WTaGe2Si2 (C2/m), pressure: 2.5 GPa
functional: r²SCAN
lattice constant a: 8.723 Å
lattice constant b: 3.281 Å
lattice constant c: 6.578 Å
density: 10.77 g/cm³
mean distance to the nearest neighbour: 2.655 Å
mean distance from the Ta site to its 10 nearest neighbours: 2.711 Å

FeTl2FCl3 (Immm)
functional: GGA-PBEsol
remark: not the ground state
energy of formation: -1.11 eV per atom

Y2La4Ge3Se3 (Cm)
functional: PET-OMAD-S (machine-learned potential)
remark: without LO-TO splitting
top optical phonon: 169 cm⁻¹

Ru5CoPd3Pt (Pmm2)
functional: MACE-MPA-0 (machine-learned potential)
bulk modulus: 244 GPa

V2HfC2 (R-3m)
functional: optB88-vdW
remark: doubtful: it includes the strain energy of another functional's geometry
energy of formation: -0.64 eV per atom

rock-salt yttrium nitride (Fm-3m), +1.5% [001] uniaxial strain
functional: DD-RSH-CAM
calculated band gap: 1.10 eV
measured: unstrained YN (Fm-3m): band gap = 1.5 eV

VNb2N3 (Cm), -1.2% [100] uniaxial strain
functional: MACE-MPA-0 (machine-learned potential)
energy relative to the unstrained cell: 1.721 meV/atom
uniaxial stress, positive in tension: -4.523 GPa

Al2Sc2B3N7 (Imm2)
functional: r2SCAN+rVV10
mean electron mass: 0.53 electron masses

CHN (I4mm)
functional: DFT-LDA
energy of formation: 0.25 eV per atom

Rh4Co6NiRu (P-1)
functional: HSE12s
net moment: 1.64 μB per atom

VCa2O4 (I4/mmm)
functional: GGA-PBEsol
energy of formation: -2.90 eV per atom

MnHg3Se4 (P-43m), -0.5% biaxial strain in the (111) plane
functional: GGA-PBEsol
net moment: 0.62 μB per atom

GaMnCo2 (Pm-3m)
functional: SOGGA
remark: doubtful: it includes the strain energy of another functional's geometry
energy relative to the Fm-3m order: 71.53 meV/atom

K2SI3Br3 (Fmm2), +1.6% equibiaxial strain in (001)
functional: PET-OMat-S (machine-learned potential)
volume: 37.2 Å³ per atom

AlFe14Ge (Cmmm)
functional: GGA-PBEsol
calculated band gap: 0.00 eV

PbCo2La2Ge3Si2 (Ima2)
functional: vdW-DF-cx
remark: doubtful: it includes the strain energy of another functional's geometry
energy relative to the C2 order: -4.986 meV/atom

PtPd3Ni2Si3 (Amm2)
functional: r²SCAN
lattice constant a: 3.575 Å
lattice constant b: 10.55 Å
lattice constant c: 6.292 Å
density: 10.02 g/cm³
mean distance to the nearest neighbour: 2.360 Å
shortest distance from Pd to its first shell of neighbours: 2.384 Å

LaGe4C4 (P-6m2)
functional: HSEsol
density of states within about 0.2 eV of the Fermi level: 0.306 states/eV per atom

V3SSe5 (Cm)
functional: r2SCAN+D3(BJ)
mean distance from the V site to its 6 nearest neighbours: 2.466 Å

PdMgO3 (P63/mmc)
functional: HSE
density: 3.823 g/cm³
mean distance to the nearest neighbour: 1.903 Å
lattice constant a: 5.772 Å
lattice constant c: 5.381 Å
mean distance from the Mg site to its 3 nearest neighbours: 1.885 Å

AuCeOS (Cmme), shear strain of +3.6% between the [010] and [001] directions
functional: PBEsol+SOC
density of states within about 0.2 eV of the Fermi level: 1.710 states/eV per atom
largest spin moment on one atom: 0.657 μB
largest orbital moment on one atom, in size: 0.711 μB

Al3AgPr (I4mm)
functional: LDA+U
calculated band gap: 0.00 eV

Ca3PClBr2 (P4/mmm), on the lattice of Ca3AsClBr2
functional: SCAN
hole mass (harmonic mean over directions): 0.473 m_e

Pt3Si (Pm-3m)
functional: GGA-PBEsol
volume: 14.4 Å³ per atom